Simulation summary

Crystal & Space group & System & Functional & Remark & Result \\
\hline
reaction of Si(OH)$_2$F–OSiH$_3$ (model compound for SiO$_2$) with H$_3$PO$_4$ and the H$_3$O⁺ ion that cleaves the Si–O linkage in water & - & extra explicit H2O: 3, etchant: 1 mol/L, preassociated, mechanism: associative & PBE0-D3(BJ)/SMD//B3LYP-D4 & this method missed its lab check; the change with temperature is unreliable & log10 of the reaction rate per bond in 1/s from the Eyring equation at 80 °C with the preassociated etchant complex at 1 M 2.2; log10 of the reaction rate per bond in 1/s from the Eyring equation at 160 °C with the preassociated etchant complex at 1 M 2.1 \\
cubic Cu & Fm$\bar{3}$m, No. 225 & N bound to a monovacancy, equilibrium vacancies, 1 bar N$_2$, compound formation excluded & RPBE on rescaled r2SCAN geometries & not checked against measurements & base-10 logarithm of the solid solubility of nitrogen at 100 °C in atoms per matrix atom -44.2; base-10 logarithm of the solid solubility of nitrogen at 400 °C in atoms per matrix atom -26.1; base-10 logarithm of the solid solubility of nitrogen at 800 °C in atoms per matrix atom -17.6 \\
solid Ge2H6S (SMILES [GeH3][S][GeH3]) & - & molecular crystal, space group Pbcn, 8 formula units per primitive cell, hypothetical packing copied from the Si analogue & r2SCAN+rVV10//rev-vdW-DF2 & the same calculation in rev-vdW-DF2 missed its lab check on differences between like compounds; melting and decomposition are ignored & vapour pressure at -100 °C expressed as log₁₀(p/Pa) -2.2; vapour pressure at -50 °C expressed as log₁₀(p/Pa) 1.6; vapour pressure at 0 °C expressed as log₁₀(p/Pa) 3.9; vapour pressure at 25 °C expressed as log₁₀(p/Pa) 4.8; temperature for a sublimation pressure of 1 Torr 233 K \\
gas-phase reaction TaF5(OMe2) → TaF5 + Me2O & - & - & ωB97M-V//PBE0-D3(BJ) & not checked against measurements & bond dissociation energy at 298 K (as an enthalpy) 109.1 kJ/mol; reaction Gibbs energy, Δ$_r$G, at T = 298 K and p = 1 bar 64 kJ/mol; reaction Gibbs energy, Δ$_r$G, at T = 500 K and p = 1 bar 33 kJ/mol; reaction Gibbs energy, Δ$_r$G, at T = 700 K and p = 1 bar 2 kJ/mol \\
Ge & - & single vacancy complexed with substitutional nitrogen, total spin moment of 1 μB in the -2 charge state and 0 μB in the -3 charge state & DD-r2SCAN & other motions may carry the capture; depends on the cell's size; such barriers missed their lab check, and real ones can be far lower & Marcus activation energy for hole capture by the defect in charge state -3 0.79 eV \\
OH⁻ attack on an Y(OH)F(H$_2$O)-OY(OH)$_2$(H$_2$O) cluster representing Y$_2$O$_3$ with Y–O bond rupture in aqueous medium & - & extra explicit H2O: 3, etchant: 1 mol/L, reaction type: hydrolysis & r2SCAN-D4/SMD//B3LYP-D4 & this method missed its lab check; the change with temperature is unreliable; the metal has fewer neighbors than in many solids, so may react far more easily than its film; the metal may hold too few waters; ωB97M-V's barriers on metals are below measured ones; forms with a further bridge, which can be much lower, were left out & common logarithm of the transition-state theory (TST) rate per bond per second in 1 molar etchant at 80 °C 7.6 \\
Si & - & substitutional zinc complexed with substitutional indium, charge 0, spin 1/2, about Cs symmetry, nucleus: In with 3 Si at 2.52 to 2.54 Å and 1 Zn at 2.89 Å, part of the defect, 3.94 Å from the atom with the most spin & PBEsol on HSE06 geometries & the cell is far too small for this state; the isotropic part lacks core polarization & A$_{iso}$(¹¹⁵In) -28.5 MHz; b(¹¹⁵In) (A∥ = a + 2b) 16.6 MHz \\
antipolar Pbca-ZrO$_2$ with 6.25% of the host cations replaced by magnesium and 3.12% of the oxygen sites left vacant to compensate & - & zero external stress, random alloy modelled by one Zr$_{30}$Mg$_2$O$_{62}$ SQS & GGA-PBEsol & not checked against measurements & energy relative to the polar orthorhombic Pca2_1 phase -7.2 meV per formula unit \\
gaseous La(iPrCp) & - & name: (isopropylcyclopentadienyl)lanthanum & ωB97M-V//ωB97X-D3(BJ) & a ground state's spin is unsure; spin-contaminated & energy of the relaxed anion relative to the anion at the neutral geometry -0.02 eV \\
monoclinic P21/c ZrO$_2$ (001) film sandwiched between short-circuited W(110) electrodes & - & 8 cation planes thick, clamped to the polar phase's lattice, twofold axis a along the polar phase's long axis, bcc W strained to fit the film, abrupt single-domain model & LDA on r2SCAN+rVV10 geometries & the same calculation in HSE06 missed its lab check & interfacial E$_C$ − E$_F$ (top and bottom average) 0.62 eV; valence band offset to the electrode Fermi level, averaged over both interfaces 2.97 eV \\
two-atom system of uncharged C and Te in free space & - & lowest-energy electronic solution found, classical scattering integral over the repulsive part of the pair potential, energy as E$_{CM}$ & scalar-relativistic PBE0 & not checked against measurements & transport cross-section σ$_{tr}$ at E = 100 eV 2.98 Å²; transport cross-section σ$_{tr}$ at E = 300 eV 1.67 Å²; transport cross-section σ$_{tr}$ at E = 1000 eV 0.790 Å²; transport cross-section σ$_{tr}$ at E = 3000 eV 0.340 Å² \\
gaseous SiF4(SMe2) & - & - & PBE0-D3(BJ) & - & Si-F bond distance, center to ligand 1.563 Å; Si-S bond distance, center to ligand 3.284 Å; IAO charge on the central Si 2.12 e; Bader partial charge on the Si centre 3.34 e \\
wz-GaN with a cation-site Gd concentration of 8.33% & - & single-domain (0001) epitaxial film, +2% biaxial strain, alloy modeled by one Ga$_{44}$Gd$_4$N$_{48}$ SQS & LDA & the same calculation in r2SCAN+rVV10 missed its lab check & d33,f (clamped film, out-of-plane) 4.58 pm/V \\
an adlayer of atomic C on W(110) & - & 1.14 nm² cell & r2SCAN+rVV10//rev-vdW-DF2 & - & mean formation energy per adsorbate at 0.9 per nm², against CH$_4$(g) and H$_2$(g) 0.68 eV; mean formation energy per adsorbate at 3.5 per nm², against CH$_4$(g) and H$_2$(g) 0.69 eV \\
ZnO (hexagonal, P63mc) with 6.25% Lu occupancy on the Zn site (2.6×10²¹ cm⁻³) & - & non-SOC calculation, ordered array of neutral impurities, host at its undoped r2SCAN lattice constants & TASK on r2SCAN geometries & not checked against measurements & energy shift of the top of the valence band on doping, with the cores of the host atoms lined up 0.001 eV; unfolded weight at the valence band edge E$_v$ 77 %; Lu contribution to the valence band maximum 0.1 %; CBM shift upon doping, with host-core alignment -0.102 eV; unfolded spectral weight of the conduction band minimum 98 %; CBM weight on Lu 3.7 % \\
H2 adsorbed on Ru(0001) precovered with 11.8 O per nm² & - & 1.02 nm² cell & rev-vdW-DF2 & a stray imaginary mode, so a lower structure may lie near & adsorbate H–H bond length 0.75 Å \\
rock-salt AsSn & - & J ∥ [10$\bar{1}$] on (111), single crystal, Fuchs-Sondheimer-type diffuse surfaces with p = 0 & r2SCAN + a Boltzmann size-effect model & not checked against measurements; its bulk resistivity comes from a calculation that missed its lab check; the phonons aren't converged & electrical resistivity at T = 295 K for a square cross-section interconnect line with 5 nm width 30.8 μΩ-cm; electrical resistivity at T = 295 K for a square cross-section interconnect line with 10 nm width 19.9 μΩ-cm; electrical resistivity at T = 295 K for a square cross-section interconnect line with 20 nm width 14.4 μΩ-cm \\
bare TiN(100) & - & reaction Ru(dmbd)(CO)3 → Ru(dmbd)(CO)2* + CO* (Ru(dmbd)(CO)3 = tricarbonyl(2,3-dimethylbutadiene)ruthenium) at a full inhibitor layer of trimethoxy(propyl)silane (bound by Si(nPr)(OMe)3 → SiC5H13O2* + CH3O*; 1.7 per nm²), 1.78 nm² cell & r2SCAN+rVV10 & not checked against measurements; an unconfirmed saddle & ΔE$_{TS}$ (vs. separated reactants) 0.95 eV; shift of the transition-state energy by the inhibitor, inhibited less uninhibited surface, each at its best site 1.94 eV \\
H at an interstitial site in amorphous In-Ga-Zn oxide (In:Ga:Zn = 1:4:1 at. ratio) & - & - & HISS & a learned potential made the glass; the activation energy is too high, to judge by measurements & σ(E$_m$) for long-range migration from the deepest site, over samples, q = +1 0.12 eV \\
amorphous mixed oxide of indium, gallium and zinc in the atomic proportions 1:2:1 & - & 19 O atoms (those within 4 Å of the defect) at an O vacancy holding two H (charge 0; as two H on metals; the missing O was bonded to 1 In, 2 Ga and 1 Zn; nearest metals Zn at 1.9 Å, Ga at 2.0 Å, In at 2.2 Å, Ga at 3.0 Å and Ga at 3.2 Å) & r²SCAN & not checked against measurements; a learned potential made the glass; includes a lasting rearrangement of the glass & site-averaged initial-state O 1s CLBE shift relative to the same sites without the defect -0.06 eV \\
amorphous SiO$_2$ with a methylated surface, used as a model of SiOCH, having 2.8 Si-CH$_3$ and 1.4 OH per square nanometer & - & reaction Ru(tmm)(CO)3 → Ru(tmm)(CO)2* + CO (Ru(tmm)(CO)3 = tricarbonyl(trimethylenemethane)ruthenium) at a full inhibitor layer of HCOOH (bound by HCOOH + OH* → CHO2* + H2O; 1.4 per nm²), less one molecule per cell,, 1.45 nm² surface unit cell & r2SCAN+rVV10 & not checked against measurements; an unconfirmed saddle; one patch of a glass that a learned potential made; the slab may have a lower form & ΔE$_{TS}$ (vs. separated reactants) 1.26 eV; reaction barrier from the adsorbed state 1.80 eV; shift of the transition-state energy by the inhibitor, inhibited less uninhibited surface, each at its best site 0.06 eV \\
the gas-phase dissociative ionization e⁻ + Si(NEtMe)(OMe)3 → Si(NEtMe)(OMe)2⁺ + OCH3 + 2 e⁻ & - & - & ωB97M-V//ωB97X-D3(BJ) & not checked against measurements & E$_{th}$ (thermochemical, 0 K) 10.75 eV \\
InGaZnO4 & P2/m & Sn on In's site next to a vacancy of Ga, Ga and Zn ordered in rows, charge -1, spin 1/2, on the In site with 6 O at a mean 2.19 Å, about C1 symmetry, nucleus: Zn with 4 O at 1.95 to 2.01 Å, 1.98 Å from the atom with the most spin & r2SCAN on HSE06 geometries & - & spin density integrated over the atom's Voronoi cell 0.017 electrons \\
two-atom system of uncharged Mo and Ba in free space & - & lowest potential curve found, separated-atom asymptote set to zero & scalar-relativistic r2SCAN & not checked against measurements & interaction energy at a separation of 1.4 Å 49.67 eV; interaction energy at a separation of 1.5 Å 31.88 eV; interaction energy at a separation of 1.6 Å 20.02 eV; interaction energy at a separation of 1.8 Å 7.168 eV; interaction energy at a separation of 2 Å 2.068 eV; interaction energy at a separation of 2.2 Å 0.443 eV \\
free-standing α-Ga$_2$O$_3$(01$\bar{1}$2) slab (corundum, R$\bar{3}$c) with 8 cation layers & - & Miller indices referred to a 5.0 × 5.0 × 13.4 Å cell, clean surface & r2SCAN+rVV10 & not checked against measurements & layer-resolved ECoN averaged over both slab faces, cation layer 1 from the surface 4.7; layer-resolved ECoN averaged over both slab faces, cation layer 2 from the surface 5.7; layer-resolved ECoN averaged over both slab faces, cation layer 3 from the surface 5.7; layer-resolved ECoN averaged over both slab faces, cation layer 4 from the surface 5.7 \\
elementary step Al(acac)(N(CH$_3$)$_2$)2* → Al(N(CH$_3$)$_2$)2* + acac* over NiAl(110) with mixed Al/Ni termination & - & acac: acetylacetonate & harmonic transition-state theory on RPBE//rev-vdW-DF2 & the saddle has no imaginary mode on a rigid slab; the barrier may be too low, as DFT didn't follow the whole path; the saddle is mainly another motion than the bond's breaking & log₁₀ of the forward rate constant k$_f$ (s⁻¹) at 200 °C -0.1; log₁₀ of the forward rate constant k$_f$ (s⁻¹) at 300 °C 2.3; log₁₀ of the forward rate constant k$_f$ (s⁻¹) at 400 °C 3.9; base-10 logarithm of the per-site reverse rate constant in s⁻¹ at 300 °C and unit coverages 5.5; log10 of the reactive sticking probability at 300 °C -18.3 \\
reaction Al(N(CH3)2)2(CH3O)* → Al(N(CH3)2)2* + CH3O* on Al-terminated Al3Ta(110) & - & - & harmonic transition-state theory on RPBE//rev-vdW-DF2 & - & log₁₀ of the forward rate constant k$_f$ (s⁻¹) at 200 °C 7.7; log₁₀ of the forward rate constant k$_f$ (s⁻¹) at 300 °C 8.8; log₁₀ of the forward rate constant k$_f$ (s⁻¹) at 400 °C 9.6; base-10 logarithm of the per-site reverse rate constant in s⁻¹ at 300 °C and unit coverages 10.1; log10 of the reactive sticking probability at 300 °C 0.0 \\
single Mn atom on freestanding pristine monolayer GaS & - & - & rev-vdW-DF2 on r2SCAN+rVV10 geometries & the same calculation in r2SCAN+rVV10 missed its lab check & binding energy at the most stable site, relative to the free atom (positive = bound) 1.54 eV; penetration transition-state energy vs. free atom -0.15 eV \\
interstitial O in amorphous In-Ga-Zn oxide (In:Ga:Zn = 3:1:2) & - & at a site where it rests at charge 0 as a peroxide ion, with O bonded to Ga at 1.92 Å, Zn at 1.98 Å, and O bonded to Ga at 2.02 Å, Ga at 2.09 Å & DD-PBE0 & a learned potential made the glass; not checked against measurements, and a related check on crystals missed; a single hole may be bound too weakly; one site in one model & transition level ε(-1/0) measured down from the CBM 0.07 eV; transition level ε(-2/-1) measured down from the CBM 1.75 eV; transition level ε(-1/0) measured from the VBM 2.86 eV; transition level ε(-2/-1) measured from the VBM 1.19 eV \\
an isolated pair of neutral Ca and Zr atoms & - & lowest electronic state found, spin-unrestricted & scalar-relativistic r2SCAN & - & net number of unpaired electrons at 0.25 Å 2; net number of unpaired electrons at 0.3 Å 4; net number of unpaired electrons at 0.35 Å 2; net number of unpaired electrons at 0.4 Å 2; net number of unpaired electrons at 0.45 Å 2; net number of unpaired electrons at 0.5 Å 2 \\
dissociative electron attachment to gas-phase WFCl$_2$ yielding WFCl⁻ + Cl & - & - & r2SCAN-D4//ωB97X-D3(BJ) & not checked against measurements; a ground state's spin is unsure & E$_{th}$ (thermochemical, 0 K) 3.06 eV \\
amorphous Al$_2$O$_3$ with 7.2 OH per 100 Å² of surface & - & reaction [C6H6N]* + Mo(MeCp)(CO)2(NO) → [C6H6N]Mo(MeCp)(CO)(NO)* + CO (Mo(MeCp)(CO)2(NO) = dicarbonyl(methylcyclopentadienyl)(nitrosyl)molybdenum) at a full inhibitor layer of aniline (bound by aniline + OH* → C6H6N* + H2O; 4.5 per nm²), 1.11 nm² surface unit cell & optB88-vdW//r2SCAN+rVV10 & not checked against measurements; from a constrained structure, not a true saddle; one patch of a glass that a learned potential made; the slab has a lower form & ΔE$_{TS}$ (vs. separated reactants) 4.06 eV; reaction barrier from the adsorbed state 4.82 eV \\